DFT results

- Ca$_{2}$InN in Cmcm: r²SCAN density of states within about 0.2 eV of the Fermi level 0.284 states/eV per atom